{"formula": "dangling bond on an As atom back-bonded to one As, one Ga and one In, near the interface between Al2O3 and In0.5Ga0.5As(001) terminated by As", "case": "1.4 Å into the In0.5Ga0.5As from interface 2, the lower As-terminated (001) face of In0.5Ga0.5As against Al2O3, total charge 0, reaction: As-H + HF → As-F + H2", "xc": "r²SCAN", "remark": "one path at one site in one model; not checked against measurements", "reaction energy from separated reactants to separated products [eV]": 0.21}
{"formula": "Ga dangling bond back-bonded to three As atoms near the HfO2/GaAs(110) interface", "case": "1.0 Å into the GaAs from interface 1, the upper (110) face of GaAs against HfO2, total charge 0, reaction: Ga• + H2 → Ga-H + H", "xc": "LC-ωPBE", "remark": "one path at one site in one model; an end point may not be fully relaxed; not checked against measurements", "reaction energy from separated reactants to separated products [eV]": 1.18}
{"formula": "Si dangling bond (Si_2O≡Si•) near the interface of the HfO2/SiO2 stack with Si(001) (model 2)", "case": "0.5 Å into the Si from interface 4, the lower (001) face of Si against SiO2, total charge 0, reaction: Si• + H2 → Si-H + H", "xc": "r²SCAN", "remark": "one path at one site in one model; the same calculation in HSE06 missed its lab check", "reaction energy from separated reactants to separated products [eV]": 1.01}
{"formula": "nitrided SiO2/Si(001)", "case": "Si dangling bond (backed by three Si, a centre of the Pb family) near the interface, 1.0 Å into the Si from interface 1, total charge 0, reaction: Si• + H2 → Si-H + H", "xc": "HSE06", "remark": "one path at one site in one model; this method missed its lab check", "reaction energy from separated reactants to separated products [eV]": 1.30}